First-principles data

With B3LYP-D4/C-PCM with no outer waters, we obtain for aqueous [Mn(C2H4NO2)2(H2O)2] (distorted octahedral, sextet, ligand bound by 2 amine N and 2 carboxyl O; ligand, in any protonation state: glycinate) a bond distance d(O–H) for the H with the most positive atomic charge of 0.971 angstrom, a ZPE of 488.9 kJ/mol and a CN_Mn of 6.

With r2SCAN+rVV10, we obtain for Gd in place of Hf paired with a vacancy of O at the 180° domain wall on (100) in polar orthorhombic (Pca21) Hf0.5Zr0.5O2 (with the tetragonal pattern reversed and the polar layers in register, cations ordered in planes that alternate along c, charge +1, defect at (0, 0, 0) and (0.25, -0.25, 0.25) of the non-polar parent's cell, 3-fold O site, one defect per 51 Å² of wall) a smallest Gd bond length, most stable domain-wall configuration of 2.16 angstrom, a net atomic charge of Gd from Bader analysis, most stable site at the DW of 2.19 e, a shortest Gd bond length in the preferred domain of 2.13 angstrom and a Bader partial charge of the gadolinium atom in its preferred domain of 2.17 e.

With r²SCAN, we obtain for an In atom (bonded to 6 O; 3.83 Å from the defect) at an O vacancy (charge +2; the missing O was bonded to 1 Ga and 2 Zn; nearest metals Zn at 2.3 Å, Zn at 2.4 Å, Ga at 2.5 Å, Zn at 2.9 Å and Ga at 3.0 Å) in amorphous oxide with a metal composition of In:Ga:Zn = 1:3:6 (remark: such values missed their lab check, which had only other elements; a learned potential made the glass) a nuclear quadrupole interaction constant C_Q(¹¹⁵In) of -235 MHz and an asymmetry parameter of the nuclear quadrupole interaction of 0.88.

With rev-vdW-DF2, we obtain for HCO on Ru(0001) with 0.6 p-cymene nm⁻² preadsorbed (1.59 nm² cell, cymene: p-cymene) (remark: this method missed its lab check on clean surfaces; an adsorbed state may be short-lived) a formation energy E_f with respect to gaseous CH4, H2O and H2 of 1.18 eV.

With HSE06 ΔSCF on r2SCAN+rVV10 geometries, we obtain for a C atom (bonded to 2 O and C, and to O of the surface) of intact adsorbed EtCOOH on clean monoclinic ZrO2(-111) surface (surface coverage 0.75 nm⁻²) (remark: not checked against measurements; at best metastable, as a reacted form is lower; a bond of the surface opens) a C 1s XPS binding-energy shift relative to C bonded to 2 O and C in propionic acid vapor of -0.93 eV.

Calculations on an O atom (in C3NiO3; bonded to C; O-C 1.16 Å; one of 2 alike) of the adsorbed product of the step Ni(CO)4 → Ni(CO)3* + CO* on adsorbate-free Ir(111) (surface coverage 0.98 nm⁻²) with r2SCAN+rVV10 (remark: the product may have lower forms) yield a vertical distance above the highest heavy atom of the adsorbate-free surface of 3.1 angstrom.

With r2SCAN+rVV10, we obtain for CoCp2 adsorbed on bare GaAs(110) (coverage 0.74 per nm², intact) (remark: this method missed its lab check) a ΔE_ads (negative means binding) of -1.04 eV.

With ωB97M-V/SMD//B3LYP-D4 with no outer waters, we obtain for the aqueous conversion of [WCl(OH)3(H2O)2] (distorted octahedral, triplet) to [WCl(OH)3(H2O)] (trigonal bipyramidal, triplet) (mass-balanced with liquid-phase water) (remark: not checked against measurements) a standard ΔG at 25 °C of 12.8 kJ/mol.